DFT results

Compound	Functional	Remark	Result
MoP2(021) [Cmc21] on top of CdTe(110) [F-43m]	r2SCAN+rVV10 with HSE06 band edges	this method failed a lab check: a barrier's change between two metals on one substrate	E_c − E_F at the interface 0.310 eV; E_F − E_v at the interface 0.981 eV
ZrSeS/MoSSe heterobilayer	HSE06 with r2SCAN's spin-orbit shift	-	calculated band gap of MoSSe 1.94 eV; calculated band gap of ZrSeS 1.38 eV
single-layer WSi2N4 on a Co(10-10) electrode	r2SCAN+rVV10	-	unrelaxed W_sep 0.567 J/m2; vertical distance between the monolayer and the surface 2.55 Å; work function Φ of the contact 4.88 eV; change in E_vac after adding the 2D layer -1.47 eV
PbTe(111) [Fm-3m] covered by La2O3(0001) [P-3m1], fit 3	r2SCAN+rVV10	-	interfacial work of separation 0.336 J/m2; minimum distance across the interface d_min 2.49 Å; interface dipole barrier -0.609 eV